Computed values

## unsupported (101) nanosheet comprising 5 cationic layers of orthorhombic Pca21-ZrO2, polar axis: c, adsorbates: none
one-shot HSE06 on r2SCAN+rVV10 orbitals and geometries results
remark: not checked against measurements
energy of the crystal that it was cut from relative to the bulk monoclinic (P21/c) phase: 62.4 meV per cation

## amorphous indium-gallium oxide (2:1 In:Ga), O atom (bonded to 2 In and 2 Ga; 2.67 Å from the defect) at an O vacancy (charge 0; the missing O was bonded to 2 In and 1 Ga; nearest metals Ga at 1.6 Å, In at 2.0 Å, In at 2.6 Å, In at 3.1 Å and In at 3.4 Å)
DFT (r2SCAN) results
remark: not checked against measurements; a learned potential made the glass; with the core hole its sign may differ
initial-state O 1s binding-energy shift (relative to its element's mean in the defect-free film): 0.52 eV
initial-state O 1s binding-energy shift (relative to the same atom without the defect): 0.00 eV